First-principles data

Q: What does PBE give for InCu7O4 (space group P2/m) (+3% uniaxial strain along [001], other dimensions held) (remark: doubtful)?
A: The hole eff. mass (directional harmonic avg.) is 1.072 m₀ and the strain energy per atom is 4.160 meV/atom.

Q: What does PBEsol give for rhombohedral Sb2FeGaO6 (space group R3) (biaxial ε∥ = -2%, (0001) plane) (remark: doubtful: the k-points may have missed a band edge, or a crossing of bands)?
A: The hole eff. mass (directional harmonic avg.) is 2.142 m₀.